DFT results

With harmonic transition-state theory on RPBE//rev-vdW-DF2, we obtain for the reaction cyclo[C(CHC)CHCHCHCHCH]* + O* → cyclo[C(CC)CHCHCHCHCH]* + OH* on Mo(111) a 200 °C forward rate constant per site at unit coverages, log10(k/s⁻¹) of -0.7, a 300 °C forward rate constant per site at unit coverages, log10(k/s⁻¹) of 1.8, a 400 °C forward rate constant per site at unit coverages, log10(k/s⁻¹) of 3.6 and a log10 kb (s⁻¹ per site, unit coverages) at 300 °C of 4.2. With harmonic transition-state theory on RPBE//rev-vdW-DF2, we obtain for the dissociation of adsorbed RuO2 into adsorbed RuO and O on O-precovered Ru(0001) (3.9 O atoms per nm²) (1.02 nm² cell) (remark: the layer rearranges into a higher form than its reference, and a lower one may exist) a base-10 logarithm of the forward reaction rate constant in s⁻¹ at 200 °C of 6.2, a base-10 logarithm of the forward reaction rate constant in s⁻¹ at 300 °C of 7.3, a base-10 logarithm of the forward reaction rate constant in s⁻¹ at 400 °C of 8.1 and a log10 kb (s⁻¹ per site, unit coverages) at 300 °C of 7.1. With harmonic transition-state theory on RPBE//rev-vdW-DF2, we obtain for loss of a C atom from CC(O)CHC(C)O* to the Rh(211) surface, leaving CC(O)CHCO* + C* (remark: a much lower path may exist) a base-10 logarithm of the forward reaction rate constant in s⁻¹ at 200 °C of 2.2, a base-10 logarithm of the forward reaction rate constant in s⁻¹ at 300 °C of 4.4, a base-10 logarithm of the forward reaction rate constant in s⁻¹ at 400 °C of 6.0 and a log10 kb (s⁻¹ per site, unit coverages) at 300 °C of 2.1.